Computed values

interstitial B at the Si-terminated NiSi2(111)–Ta-terminated WC-type TaN(0001) coincidence boundary, one solute atom per 0.88 nm², matched at 7:12 surface cells, rotated by 10.9°, TaN strained by -1% and -1%
functional: r²SCAN
remark: not checked against measurements; an idealized interface, with no sites tried inside the TaN; the fracture surfaces are metastable; the host has moments that may be an artifact; the conductor would break within itself first; a host atom has crossed to the other face
E_seg,FS (interstitial site in bulk NiSi2, solute on the NiSi2 fracture surface, negative if favourable): -3.26 eV